Computed values

With transition-state theory on r2SCAN+rVV10 with PBEsol's prefactor, we obtain for a single adatom of Ni at a step of type A (square microfacet) on Ru(0001) (remark: this method missed its lab check on barriers; the slab's magnetism may be an artefact) a rate constant k(25 °C) per path for terrace hops of 2.8e+07 s⁻¹, a rate constant k(100 °C) per path for terrace hops of 2.9e+08 s⁻¹, a rate constant k(250 °C) per path for terrace hops of 4.3e+09 s⁻¹ and a rate constant k(400 °C) per path for terrace hops of 1.9e+10 s⁻¹.
Calculations on a single silver adatom at the B-type step edge, with its triangular microfacet, on copper (111) with transition-state theory on RPBE with r2SCAN+rVV10's prefactor (remark: the same calculation in r2SCAN+rVV10 missed its lab check on barriers; only a scale, as the barrier is under 3 kT) yield a rate constant k(25 °C) per path for terrace hops of 2.8e+11 s⁻¹, a rate constant k(100 °C) per path for terrace hops of 3.7e+11 s⁻¹, a rate constant k(250 °C) per path for terrace hops of 5.2e+11 s⁻¹ and a rate constant k(400 °C) per path for terrace hops of 6.3e+11 s⁻¹.